Crystal; Space group; Method; Volume [Å³/atom]
Ti2RhPtGa2; P-6m2; BLYP; 15.9